First-principles data

| compound | symmetry | functional | ionisation energy of a hydrogen-like donor [meV] | orbit radius of a donor electron in the hydrogenic model [Å] | ε_static (point-charge screening) |
|---|---|---|---|---|---|
| HgCdSi2As4 | Pc, #7 | DFT-r2SCAN | 2.1 | 197.8 | 17.6 |